scheelite-type lanthanum orthoarsenate, Sb_As center, 1 in every 10 substituted by HSE06 (remark: doubtful: two programs disagree under PBEsol) => substitution energy 0.81 eV
Ni3AuC [Pm-3m], B_C center, 1 in every 7 substituted by PET-OMat-S (machine-learned potential) => substitution energy -0.45 eV
B11 TiAu, Cd_Au center, 1 in every 16 substituted by PBEsol => substitution energy 0.78 eV
V5BGe3 [P6_3/mcm], Al_B center, 1 in every 4 substituted by PBEsol => substitution energy 2.27 eV
HfZrMoRh [F-43m], Fe_Rh center, 1 in every 8 substituted by PBEsol => substitution energy 1.63 eV
Hf3VZn8 [Cm], Al_Zn center (site 2 of 4), 1 in every 24 substituted by SevenNet-0 (machine-learned potential) => substitution energy -0.45 eV
HfZr2PtAu2Al3 [Amm2], In_Au center, 1 in every 8 substituted by PET-OMat-S (machine-learned potential) => substitution energy 1.39 eV
ScIn3Ga4N8 [Pm], As substituting for N (site 8 of 8), 1 in 16 by PBEsol => substitution energy 1.41 eV
ordered In0.4Al0.6P [Cm], Zn_Al center (site 2 of 3), 1 in every 9 substituted by r2SCAN+D4 (remark: doubtful: it includes the strain energy of another functional's geometry) => substitution energy 1.63 eV
Al2NP [Pmc2_1], As_N center, 1 in every 16 substituted by LDA (remark: doubtful: it includes the strain energy of another functional's geometry) => substitution energy 2.82 eV
Ca2Ag4Zn3Al [C222], Cd_Zn center (8-fold site), 1 in every 9 substituted by HSE06 => substitution energy 0.06 eV
ordered Ge6.5Si0.5C [P1], Sb_Ge center (site 2 of 13), 1 in every 26 substituted by r2SCAN+rVV10 => substitution energy 0.44 eV